First-principles data

We ran r²SCAN+rVV10 on an unsupported 6-cation-layer Hf₀.₅Zr₀.₅O₂ (001) slab cleaved from the tetragonal P42/nmc phase (2×1 periodicity, adsorbate-free, plane-by-plane Hf/Zr alternation, hkl relative to a 3.6 × 3.6 × 5.2 Å cell) (remark: the same calculation in HSE06 missed its lab check; it may have no barrier to the lower form; only metastable; the k-mesh can miss a band edge) and found that its ionization energy from the bulk VBM averaged over both surfaces is 8.22 eV.